Computed values

an isolated pair of neutral Co atoms, lowest electronic state found, head-on collision, by centre-of-mass energy | scalar-relativistic Hartree-Fock (remark: not checked against measurements) | distance of closest approach (at 10 eV) 1.540 Å | distance of closest approach (at 30 eV) 1.230 Å | distance of closest approach (at 100 eV) 0.932 Å | distance of closest approach (at 300 eV) 0.715 Å | distance of closest approach (at 1000 eV) 0.520 Å | distance of closest approach (at 3000 eV) 0.3696 Å
two-atom system of uncharged P and Ca in free space, lowest electronic state found, head-on collision, vs. center-of-mass energy | scalar-relativistic CCSD(T) (remark: not checked against measurements) | distance of closest approach (at 1 eV) 2.007 Å | distance of closest approach (at 3 eV) 1.820 Å | distance of closest approach (at 10 eV) 1.526 Å | distance of closest approach (at 30 eV) 1.233 Å | distance of closest approach (at 100 eV) 0.955 Å | distance of closest approach (at 300 eV) 0.686 Å
two-atom system of uncharged Al and Hf in free space, lowest electronic state found, head-on collision, vs. center-of-mass energy | scalar-relativistic CCSD(T) (remark: not checked against measurements; lacks spin-orbit coupling, which matters here) | distance of closest approach (at 10 eV) 1.589 Å | distance of closest approach (at 30 eV) 1.318 Å | distance of closest approach (at 100 eV) 1.033 Å
two-atom system of uncharged Mg and Ar in free space, lowest electronic state found, head-on collision, vs. center-of-mass energy | scalar-relativistic MP2 (remark: not checked against measurements) | distance of closest approach (at 1 eV) 2.309 Å | distance of closest approach (at 3 eV) 1.884 Å | distance of closest approach (at 10 eV) 1.526 Å | distance of closest approach (at 30 eV) 1.233 Å | distance of closest approach (at 100 eV) 0.884 Å | distance of closest approach (at 300 eV) 0.620 Å
an isolated pair of neutral Si and Tl atoms, lowest electronic state found, head-on collision, by centre-of-mass energy | scalar-relativistic PBE0 (remark: not checked against measurements; lacks spin-orbit coupling, which matters here) | distance of closest approach (at 1 eV) 1.946 Å | distance of closest approach (at 3 eV) 1.819 Å | distance of closest approach (at 10 eV) 1.599 Å | distance of closest approach (at 30 eV) 1.350 Å | distance of closest approach (at 100 eV) 1.068 Å
an isolated pair of neutral Ge and Ba atoms, lowest electronic state found, head-on collision, by centre-of-mass energy | scalar-relativistic CCSD(T) (remark: not checked against measurements) | distance of closest approach (at 1 eV) 2.192 Å | distance of closest approach (at 3 eV) 2.023 Å | distance of closest approach (at 10 eV) 1.768 Å | distance of closest approach (at 30 eV) 1.497 Å | distance of closest approach (at 100 eV) 1.183 Å | distance of closest approach (at 300 eV) 0.914 Å
two-atom system of uncharged S and Sn in free space, lowest electronic state found, head-on collision, vs. center-of-mass energy | scalar-relativistic ωB97M-V (remark: not checked against measurements) | distance of closest approach (at 1000 eV) 0.572 Å | distance of closest approach (at 3000 eV) 0.3862 Å
two-atom system of uncharged Ar and Xe in free space, lowest electronic state found, head-on collision, vs. center-of-mass energy | scalar-relativistic CCSD(T) (remark: the same calculation in r2SCAN missed its lab check on noble gases' repulsion below 80 eV) | distance of closest approach (at 1000 eV) 0.603 Å | distance of closest approach (at 3000 eV) 0.4069 Å